{"formula": "monoclinic FeCrNa2F6", "sg": "C2/m", "xc": "r²SCAN", "remark": "doubtful: it includes the strain energy of another functional's geometry", "ΔE_f [eV atom⁻¹]": -2.67}